LAK on r²SCAN geometries gives an H atom (neighbours Ga at 1.68 Å (which has 4 O), In at 1.74 Å (5 O); nearest O at 2.27 and 2.39 Å) at interstitial H (charge -1; as H on metal; nearest metals Ga at 1.7 Å, In at 1.7 Å, Ga at 2.6 Å, In at 2.9 Å and In at 3.4 Å) in amorphous indium gallium oxide with an atomic In:Ga ratio of 3:1 (remark: such values missed their lab check, which had only other elements; a learned potential made the glass; usually not the lowest form at this charge; includes a lasting rearrangement of the glass) a ²H QCC (C_Q) of 0.114 MHz and an asymmetry parameter of the nuclear quadrupole interaction of 0.04.

LAK on r²SCAN geometries predicts that an H atom (of a hydroxyl; nearest O at 0.969 and 2.17 Å; its O has Ga at 1.90 Å (which has 5 O), Ga at 2.01 Å (6 O)) at interstitial H (charge +1; as a hydroxyl; nearest metals Ga at 2.3 Å, Ga at 2.6 Å, Ga at 2.7 Å, Ga at 2.8 Å and Ga at 2.9 Å) in amorphous Ga2O3 (remark: such values missed their lab check, which had only other elements; a learned potential made the glass; includes a lasting rearrangement of the glass) has a ²H QCC (C_Q) of 0.284 MHz and an asymmetry parameter of the nuclear quadrupole interaction of 0.05.

r²SCAN gives an H atom (neighbours In at 1.81 Å (which has 4 O), Ga at 1.91 Å (4 O); nearest O at 2.42 and 2.56 Å) at interstitial H (charge -1; as H on metal; nearest metals In at 1.8 Å, Ga at 1.9 Å, Zn at 3.3 Å, In at 3.4 Å and In at 3.4 Å) in amorphous In-Ga-Zn oxide (In:Ga:Zn = 2:2:1) (remark: such values missed their lab check, which had only other elements; a learned potential made the glass; usually not the lowest form at this charge; includes a lasting rearrangement of the glass) a ²H QCC (C_Q) of 0.062 MHz and an asymmetry parameter of the nuclear quadrupole interaction of 0.26.

LAK on r²SCAN geometries gives an H atom (neighbours In at 1.80 Å (which has 4 O); nearest O at 2.86 and 2.87 Å) at an O vacancy holding one H (charge +1; as H on metal; the missing O was bonded to 1 In and 2 Ga; nearest metals In at 2.0 Å, Ga at 2.7 Å, Ga at 2.9 Å, Zn at 3.2 Å and Zn at 3.3 Å) in low-density a-InGaZnO4 (ρ = 4.75 g/cm³) (remark: such values missed their lab check, which had only other elements; a learned potential made the glass; includes a lasting rearrangement of the glass) a ²H QCC (C_Q) of 0.051 MHz and an asymmetry parameter of the nuclear quadrupole interaction of 0.04.

r²SCAN predicts that an H atom (of a hydroxyl; nearest O at 0.980 and 2.09 Å; its O has Zn at 2.16 Å (which has 4 O), In at 2.31 Å (6 O), In at 2.34 Å (6 O)) at interstitial H (charge -1; as a hydroxyl; nearest metals Zn at 2.5 Å, In at 2.6 Å, In at 2.6 Å, In at 3.0 Å and In at 3.3 Å) in amorphous oxide with a metal composition of In:Ga:Zn = 10:1:1 (remark: such values missed their lab check, which had only other elements; a learned potential made the glass; it may ionize in a larger cell; metals trap two of the electrons, and in HSE06 such forms are almost never as stable as charge +1) has a ²H QCC (C_Q) of 0.257 MHz and an asymmetry parameter of the nuclear quadrupole interaction of 0.07.

LAK on r²SCAN geometries predicts that an H atom (neighbours Zn at 1.82 Å (which has 5 O), In at 1.93 Å (4 O); nearest O at 2.48 and 2.50 Å) at interstitial H (charge -1; as H on metal; nearest metals Zn at 1.8 Å, In at 1.9 Å, Zn at 2.9 Å, Ga at 3.0 Å and Zn at 3.2 Å) in amorphous oxide with a metal composition of In:Ga:Zn = 1:1:2 (remark: such values missed their lab check, which had only other elements; a learned potential made the glass; usually not the lowest form at this charge) has a ²H QCC (C_Q) of 0.033 MHz and an asymmetry parameter of the nuclear quadrupole interaction of 0.68.

LAK on r²SCAN geometries gives an H atom (of a hydroxyl; nearest O at 0.967 and 2.45 Å; its O has Ga at 2.15 Å (which has 5 O), In at 2.16 Å (5 O)) at interstitial H (charge +1; as a hydroxyl; nearest metals Ga at 2.6 Å, In at 2.6 Å, In at 2.6 Å, In at 3.0 Å and Zn at 3.2 Å) in amorphous oxide with a metal composition of In:Ga:Zn = 3:1:1 (remark: such values missed their lab check, which had only other elements; a learned potential made the glass) a ²H QCC (C_Q) of 0.300 MHz and an asymmetry parameter of the nuclear quadrupole interaction of 0.03.

r²SCAN gives an H atom (neighbours In at 1.87 Å (which has 5 O), In at 2.08 Å (5 O), In at 2.36 Å (5 O); nearest O at 2.61 and 2.65 Å) at an O vacancy holding two H (charge 0; as two H on metals; the missing O was bonded to 3 In; nearest metals In at 2.0 Å, In at 2.4 Å, In at 2.5 Å, In at 2.6 Å and In at 3.1 Å) in amorphous oxide with a metal composition of In:Ga:Zn = 5:1:6 (remark: such values missed their lab check, which had only other elements; a learned potential made the glass; includes a lasting rearrangement of the glass) a ²H QCC (C_Q) of 0.053 MHz and an asymmetry parameter of the nuclear quadrupole interaction of 0.34.

HSE06 on r²SCAN geometries gives an H atom (neighbours Ga at 1.55 Å (which has 3 O); nearest O at 2.67 and 2.73 Å) at an O vacancy holding two H (charge 0; as two H on metals; the missing O was bonded to 1 Ga and 3 Zn; nearest metals Zn at 2.0 Å, Zn at 2.1 Å, Ga at 2.6 Å, Zn at 2.8 Å and Zn at 3.3 Å) in amorphous oxide with a metal composition of In:Ga:Zn = 1:3:6 (remark: such values missed their lab check, which had only other elements; a learned potential made the glass) a ²H QCC (C_Q) of 0.076 MHz and an asymmetry parameter of the nuclear quadrupole interaction of 0.02.

LAK on r²SCAN geometries predicts that an H atom (neighbours In at 1.82 Å (which has 5 O), In at 2.07 Å (4 O); nearest O at 2.61 and 2.68 Å) at an O vacancy holding one H (charge -1; as H on metal; the missing O was bonded to 3 In and 1 Ga; nearest metals In at 1.8 Å, In at 2.4 Å, Ga at 2.6 Å, In at 3.5 Å and In at 3.6 Å) in amorphous oxide with a metal composition of In:Ga:Zn = 2:1:1 (remark: such values missed their lab check, which had only other elements; a learned potential made the glass; it may ionize in a larger cell; metals trap two of the electrons, and in HSE06 such forms are almost never as stable as charge +1; includes a lasting rearrangement of the glass) has a ²H QCC (C_Q) of 0.044 MHz and an asymmetry parameter of the nuclear quadrupole interaction of 0.56.

r²SCAN predicts that an H atom (of a hydroxyl; nearest O at 0.972 and 2.23 Å; its O has In at 2.17 Å (which has 5 O), In at 2.29 Å (5 O), In at 2.38 Å (5 O)) at an O vacancy holding two H (charge +2; as one H on metal and a hydroxyl; the missing O was bonded to 4 In; nearest metals In at 2.0 Å, In at 2.2 Å, In at 2.3 Å, In at 2.5 Å and Ga at 3.5 Å) in amorphous In-Ga-Zn oxide (In:Ga:Zn = 3:1:2) (remark: such values missed their lab check, which had only other elements; a learned potential made the glass; includes a lasting rearrangement of the glass) has a ²H QCC (C_Q) of 0.280 MHz and an asymmetry parameter of the nuclear quadrupole interaction of 0.04.

HSE06 on r²SCAN geometries gives an H atom (neighbours Ga at 1.59 Å (which has 3 O), In at 2.31 Å (5 O); nearest O at 2.60 and 2.70 Å) at an O vacancy holding two H (charge +2; as one H on metal and a hydroxyl; the missing O was bonded to 1 In and 2 Ga; nearest metals Ga at 1.8 Å, In at 2.1 Å, Ga at 2.2 Å, In at 3.3 Å and Ga at 3.6 Å) in amorphous In-Ga oxide (In:Ga = 1:2) (remark: such values missed their lab check, which had only other elements; a learned potential made the glass; the structure isn't a minimum in HSE06) a ²H QCC (C_Q) of 0.072 MHz and an asymmetry parameter of the nuclear quadrupole interaction of 0.08.

LAK on r²SCAN geometries predicts that an H atom (neighbours Ga at 1.57 Å (which has 3 O), In at 1.99 Å (5 O); nearest O at 2.24 and 2.51 Å) at an O vacancy holding one H (charge -1; as H on metal; the missing O was bonded to 2 In and 1 Ga; nearest metals In at 1.7 Å, In at 1.8 Å, In at 2.1 Å, In at 3.0 Å and In at 3.6 Å) in amorphous oxide with a metal composition of In:Ga:Zn = 4:1:1 (remark: such values missed their lab check, which had only other elements; a learned potential made the glass; it may ionize in a larger cell; metals trap two of the electrons, and in HSE06 such forms are almost never as stable as charge +1) has a ²H QCC (C_Q) of 0.099 MHz and an asymmetry parameter of the nuclear quadrupole interaction of 0.08.

r²SCAN gives an H atom (of a hydroxyl; nearest O at 0.993 and 1.68 Å; its O has Ga at 1.96 Å (which has 5 O), In at 2.26 Å (6 O)) at interstitial H (charge -1; as a hydroxyl; nearest metals Ga at 2.6 Å, In at 2.7 Å, In at 2.8 Å, In at 2.9 Å and Zn at 2.9 Å) in amorphous oxide with a metal composition of In:Ga:Zn = 1:4:1 (remark: such values missed their lab check, which had only other elements; a learned potential made the glass; metals trap two of the electrons, and in HSE06 such forms are almost never as stable as charge +1; includes a lasting rearrangement of the glass) a ²H QCC (C_Q) of 0.205 MHz and an asymmetry parameter of the nuclear quadrupole interaction of 0.04.

r²SCAN predicts that an H atom (neighbours Ga at 1.65 Å (which has 3 O), Zn at 1.74 Å (3 O); nearest O at 2.67 and 2.72 Å) at an O vacancy holding one H (charge -1; as H on metal; the missing O was bonded to 1 Ga and 2 Zn; nearest metals Ga at 1.9 Å, Zn at 2.0 Å, Zn at 2.5 Å, Zn at 3.5 Å and Zn at 3.6 Å) in amorphous oxide with a metal composition of In:Ga:Zn = 1:1:4 (remark: such values missed their lab check, which had only other elements; a learned potential made the glass; metals trap two of the electrons, and in HSE06 such forms are almost never as stable as charge +1; includes a lasting rearrangement of the glass) has a ²H QCC (C_Q) of 0.060 MHz and an asymmetry parameter of the nuclear quadrupole interaction of 0.53.

LAK on r²SCAN geometries predicts that an H atom (neighbours Ga at 1.58 Å (which has 3 O), In at 2.01 Å (5 O); nearest O at 2.49 and 2.53 Å) at an O vacancy holding two H (charge +2; as one H on metal and a hydroxyl; the missing O was bonded to 1 In and 2 Ga; nearest metals Ga at 1.6 Å, In at 2.1 Å, Ga at 2.7 Å, Ga at 3.0 Å and In at 3.2 Å) in amorphous indium gallium oxide with an atomic In:Ga ratio of 1:1 (remark: such values missed their lab check, which had only other elements; a learned potential made the glass) has a ²H QCC (C_Q) of 0.085 MHz and an asymmetry parameter of the nuclear quadrupole interaction of 0.24.

r²SCAN gives an H atom (neighbours Zn at 1.68 Å (which has 4 O), In at 1.79 Å (4 O); nearest O at 2.44 and 2.51 Å) at interstitial H (charge -1; as H on metal; nearest metals Zn at 1.7 Å, In at 1.8 Å, Zn at 2.7 Å, Zn at 2.8 Å and Zn at 2.8 Å) in amorphous In-Zn oxide (In:Zn = 1:1) (remark: such values missed their lab check, which had only other elements; a learned potential made the glass; usually not the lowest form at this charge) a ²H QCC (C_Q) of 0.094 MHz and an asymmetry parameter of the nuclear quadrupole interaction of 0.08.

LAK on r²SCAN geometries gives an H atom (of a hydroxyl; nearest O at 0.968 and 2.35 Å; its O has Ga at 1.85 Å (which has 4 O), Zn at 2.12 Å (5 O)) at interstitial H (charge +1; as a hydroxyl; nearest metals Ga at 2.4 Å, Zn at 2.5 Å, Zn at 2.8 Å, Zn at 2.9 Å and Zn at 2.9 Å) in amorphous In-Ga-Zn oxide (In:Ga:Zn = 1:3:2) (remark: such values missed their lab check, which had only other elements; a learned potential made the glass) a ²H QCC (C_Q) of 0.290 MHz and an asymmetry parameter of the nuclear quadrupole interaction of 0.08.

r²SCAN gives an H atom (neighbours In at 1.81 Å (which has 5 O), In at 2.02 Å (5 O); nearest O at 2.40 and 2.48 Å) at an O vacancy holding two H (charge 0; as two H on metals; the missing O was bonded to 4 In; nearest metals In at 2.1 Å, In at 2.2 Å, In at 2.7 Å, In at 3.0 Å and In at 3.5 Å) in amorphous In-Zn oxide (In:Zn = 2:1) (remark: such values missed their lab check, which had only other elements; a learned potential made the glass; the structure isn't a minimum in HSE06) a ²H QCC (C_Q) of 0.046 MHz and an asymmetry parameter of the nuclear quadrupole interaction of 0.43.

LAK on r²SCAN geometries gives an H atom (neighbours Ga at 1.56 Å (which has 3 O), Ga at 1.84 Å (3 O); nearest O at 2.49 and 2.69 Å) at an O vacancy holding two H (charge +2; as one H on metal and a hydroxyl; the missing O was bonded to 3 Ga; nearest metals Ga at 1.8 Å, Ga at 1.9 Å, Ga at 2.2 Å, Ga at 3.4 Å and Ga at 3.7 Å) in amorphous gallium zinc oxide with an atomic Ga:Zn ratio of 5:1 (remark: such values missed their lab check, which had only other elements; a learned potential made the glass) a ²H QCC (C_Q) of 0.108 MHz and an asymmetry parameter of the nuclear quadrupole interaction of 0.03.

r²SCAN gives an H atom (of a hydroxyl; nearest O at 0.967 and 2.58 Å; its O has Zn at 1.99 Å (which has 4 O), Zn at 2.03 Å (4 O), Zn at 2.09 Å (4 O)) at interstitial H (charge +1; as a hydroxyl; nearest metals Zn at 2.5 Å, Zn at 2.5 Å, Zn at 2.5 Å, Ga at 3.2 Å and Ga at 3.2 Å) in amorphous oxide with a metal composition of In:Ga:Zn = 1:2:1 (remark: such values missed their lab check, which had only other elements; a learned potential made the glass) a ²H QCC (C_Q) of 0.299 MHz and an asymmetry parameter of the nuclear quadrupole interaction of 0.01.

LAK on r²SCAN geometries predicts that an H atom (neighbours In at 1.76 Å (which has 4 O); nearest O at 2.70 and 2.84 Å; H at 1.82 Å) at an O vacancy holding two H (charge +2; as one H on metal and a hydroxyl; the missing O was bonded to 3 In; nearest metals In at 2.1 Å, In at 2.2 Å, In at 2.9 Å, Zn at 3.5 Å and In at 3.6 Å) in amorphous indium zinc oxide with an atomic In:Zn ratio of 1:5 (remark: such values missed their lab check, which had only other elements; a learned potential made the glass) has a ²H QCC (C_Q) of 0.054 MHz and an asymmetry parameter of the nuclear quadrupole interaction of 0.24.

HSE06 on r²SCAN geometries gives an H atom (of a hydroxyl; nearest O at 1.000 and 1.71 Å; its O has In at 2.14 Å (which has 5 O), In at 2.20 Å (6 O), In at 2.60 Å (5 O)) at an O vacancy holding two H (charge +2; as one H on metal and a hydroxyl; the missing O was bonded to 3 In and 1 Zn; nearest metals In at 2.1 Å, In at 2.1 Å, In at 2.6 Å, Zn at 2.7 Å and In at 3.6 Å) in amorphous oxide with a metal composition of In:Ga:Zn = 5:1:3 (remark: such values missed their lab check, which had only other elements; a learned potential made the glass; includes a lasting rearrangement of the glass) a ²H QCC (C_Q) of 0.196 MHz and an asymmetry parameter of the nuclear quadrupole interaction of 0.01.

HSE06 on r²SCAN geometries predicts that an H atom (neighbours Ga at 1.58 Å (which has 3 O), Zn at 1.96 Å (3 O); nearest O at 2.59 and 2.81 Å) at an O vacancy holding one H (charge +1; as H on metal; the missing O was bonded to 1 In, 1 Ga and 2 Zn; nearest metals Ga at 1.7 Å, Zn at 2.1 Å, In at 2.5 Å, Zn at 2.8 Å and Zn at 3.5 Å) in amorphous oxide with a metal composition of In:Ga:Zn = 4:2:3 (remark: such values missed their lab check, which had only other elements; a learned potential made the glass) has a ²H QCC (C_Q) of 0.073 MHz and an asymmetry parameter of the nuclear quadrupole interaction of 0.27.